[HSE] IGZO [P2/m], substitutional P on the O site (PO), Ga and Zn ordered in rows, charge +2, spin 1/2, on the O site with 2 Ga and 2 Zn at a mean 2.03 Å, about C1 symmetry, nucleus: P with 1 O at 1.61 Å, 1 Zn at 2.30 Å and 2 Ga at 2.32 Å, part of the defect and with the most spin (remark: this charge is never the stable one): net spin on the atom (in its Voronoi cell) = 0.493 electrons, net s spin on the atom (in its PAW sphere) = 0.011 electrons, net p spin on the atom (in its PAW sphere) = 0.298 electrons, net d spin on the atom (in its PAW sphere) = 0.013 electrons